MnTi4 [I4/m] / r2SCAN+rVV10 / V/N 15 A^3/atom
Pt4Ni3Fe [I4/mmm] / SevenNet-l3i5 (machine-learned potential) (remark: without LO-TO splitting) / highest optical phonon frequency at Γ 259 cm^-1
ordered SnS0.4Se0.4Te0.2 [R3m] / GW (G0W0@r2SCAN) (remark: doubtful) / theoretical bandgap 0.3 eV
MnBO3 [R-3c] / r2SCAN / density of electronic states g(E) within roughly 0.2 eV on either side of the Fermi level 0.231 states/eV per atom / spin polarization near EF 100 % / maximum local spin moment 3.874 Bohr magnetons
Ni5PtFeMn [Amm2], +3% [100] uniaxial strain / BLYP / magnetic moment 1.2 μB/atom
Si8C2SnGe5 [Fmm2], +0.75% shear strain between [100] and [010] / PBEsol / density of electronic states g(E) within roughly 0.4 eV on either side of the Fermi level 0.168 states/eV per atom / total energy per atom referenced to zero strain 0.128 meV atom⁻¹ / shear stress τ 0.291 GPa
zinc telluride [P6_3mc], P63mc configuration 1 prior to optimization / PBE0@PBE / theoretical bandgap 2.8 eV; vs lab value: ZnTe (zinc blende, F-43m): band gap 2.25 eV
AuRh3 [Cmmm], in the Pt3Au lattice / r2SCAN-L / density of electronic states g(E) within roughly 0.2 eV on either side of the Fermi level 1.985 states/eV per atom / mean carrier speed at the Fermi energy 2.717 10⁵ m/s